Computed values

Mn2Rh6B (Fm-3m), (111) surface, 13.4 Å film; r²SCAN+rVV10; DOS within ~0.2 eV of EF 0.836 states/eV per atom; electron spin polarization in an energy window around EF 22.07 %; largest atomic spin magnetic moment 4.382 μ_B
(110) CoCuNi surface (#99), 6.9-Å-thick slab; r²SCAN; DOS within ~0.2 eV of EF 0.821 states/eV per atom; electron spin polarization in an energy window around EF -69.08 %; largest atomic spin magnetic moment 2.087 μ_B
AgPt2 (#164); r²SCAN; DOS within ~0.2 eV of EF 0.922 states/eV per atom; average Fermi velocity 4.898 10⁵ m/s
(001) NiPSc surface (#62), 3.5-Å-thick slab; HSE; DOS within ~0.2 eV of EF 0.462 states/eV per atom
Ti3Ir2Zn3 (P-62m), (10-10) surface, 18.1 Å film; r²SCAN+SOC; DOS within ~0.2 eV of EF 0.677 states/eV per atom
(110) Mo2Nb surface (#139), 9.0-Å-thick slab; HISS (remark: doubtful); DOS within ~0.2 eV of EF 0.601 states/eV per atom
CeNi2Ge2 (I4/mmm); PBEsol+SOC; DOS within ~0.2 eV of EF 1.497 states/eV per atom; largest atomic spin magnetic moment 0.065 μ_B; magnitude of the largest atomic orbital magnetic moment 0.050 μ_B
(110) Ag5Zr surface (#123), 6.2-Å-thick slab; LDA; DOS within ~0.2 eV of EF 0.530 states/eV per atom
VTaNbC3 (I4mm), (110) surface, 4.4 Å film; r²SCAN; DOS within ~0.2 eV of EF 0.424 states/eV per atom
(100) BiLaY surface (#129), 11.5-Å-thick slab; r²SCAN+SOC; DOS within ~0.2 eV of EF 1.177 states/eV per atom
(110) Ir2MgSc3 surface (#123), 4.4-Å-thick slab; rev-vdW-DF2; DOS within ~0.2 eV of EF 0.932 states/eV per atom
(11-20) Ga2Pd2YZn surface (#164), 8.5-Å-thick slab; optPBE-vdW (remark: doubtful); DOS within ~0.2 eV of EF 0.487 states/eV per atom
(100) Nb2Pt5Rh5 surface (#12), 10.4-Å-thick slab; HISS; DOS within ~0.2 eV of EF 0.694 states/eV per atom
Ag5Cu3 (I4mm), (100) surface, 5.9 Å film; r²SCAN (remark: doubtful); DOS within ~0.2 eV of EF 0.335 states/eV per atom
(110) MnTa surface (#221), 12.8-Å-thick slab; GGA-PBEsol; DOS within ~0.2 eV of EF 0.850 states/eV per atom
(110) Fe2GaTi3 surface (#123), 8.2-Å-thick slab; LDA; DOS within ~0.2 eV of EF 0.685 states/eV per atom
SrPd4Bi2 (P42/mnm), (100) surface, 12.3 Å film; r²SCAN+SOC (remark: doubtful); DOS within ~0.2 eV of EF 0.539 states/eV per atom
GeSb2Te4 (R-3m), (10-11) surface, 7.3 Å film; GGA-PBEsol; DOS within ~0.2 eV of EF 0.486 states/eV per atom
(101) SnZr2 surface (#140), 6.6-Å-thick slab; optB88-vdW; DOS within ~0.2 eV of EF 1.208 states/eV per atom
Ga2Mg (#139); GGA-PBEsol; DOS within ~0.2 eV of EF 0.389 states/eV per atom; average Fermi velocity 11.34 10⁵ m/s
(100) CaGe2MnRu surface (#119), 8.0-Å-thick slab; HSE; DOS within ~0.2 eV of EF 0.322 states/eV per atom; electron spin polarization in an energy window around EF -23.03 %; largest atomic spin magnetic moment 3.996 μ_B
GaRhZn2 (#194); HSE12s; DOS within ~0.2 eV of EF 0.379 states/eV per atom
Sc4ZrN4 (I4/m), (100) surface, 10.7 Å film; GGA-PBEsol; DOS within ~0.2 eV of EF 0.397 states/eV per atom
(311) L12 Cu3Pd surface, 5.5-Å-thick slab; GGA-PBEsol (remark: doubtful); DOS within ~0.2 eV of EF 0.336 states/eV per atom
Co2CuTi2 (#127); vdW-DF-cx; DOS within ~0.2 eV of EF 0.838 states/eV per atom
Au2RhY (#119); GGA-PBEsol; DOS within ~0.2 eV of EF 0.391 states/eV per atom; average Fermi velocity 5.093 10⁵ m/s; polycrystalline shear modulus in the Voigt-Reuss-Hill approximation 55.33 GPa; Young's modulus (Voigt–Reuss–Hill average) 147.6 GPa; elastic constant C11 194.2 GPa; elastic constant C12 123.9 GPa
PtPS (P213), (001) surface, 5.8 Å film; r²SCAN; DOS within ~0.2 eV of EF 0.386 states/eV per atom
TaIrSi (Pnma), (001) surface, 10.9 Å film; HSE12s; DOS within ~0.2 eV of EF 0.515 states/eV per atom
N4Sc3Zr2 (#166); HSE; DOS within ~0.2 eV of EF 0.252 states/eV per atom
(110) CuInPd4 surface (#12), 10.4-Å-thick slab; r²SCAN+rVV10; DOS within ~0.2 eV of EF 0.444 states/eV per atom
CaHfIr (P4/nmm), (100) surface, 6.7 Å film; r²SCAN+SOC; DOS within ~0.2 eV of EF 0.953 states/eV per atom
(100) Co2Y2Zn surface (#71), 6.1-Å-thick slab; GGA-PBEsol; DOS within ~0.2 eV of EF 1.014 states/eV per atom